Task: estimate the DFT (r2SCAN) result for a regular Si-Si bond with an added F atom near the SiO2/Si0.75Ge0.25(001) interface, Si0.75Ge0.25 strained to Si (in the Si0.75Ge0.25, 1.6 Å away from interface 1) (remark: one site in one model; its depth differs with its charge; not checked against measurements).
Answer: binding energy (bound if positive) versus interstitial F at a depth of 8.4 Å in Si0.75Ge0.25, Fermi energy at the CBM of Si0.75Ge0.25 1.19 eV